First-principles data

WNi13Pd2Al4 (space group P4/m)
functional: r²SCAN
mass density: 9.10 g cm⁻³
E_compound − E_competing phases: 15 meV per atom
energy of cohesion: 4.93 eV/atom
electronic density of states at the Fermi level N(E_F): 0.55 per eV per atom

Mg4Re25 (space group I-43m)
functional: r²SCAN
mass density: 17.84 g cm⁻³
E_compound − E_competing phases: 2 meV per atom
energy of cohesion: 6.75 eV/atom
electronic density of states at the Fermi level N(E_F): 0.49 per eV per atom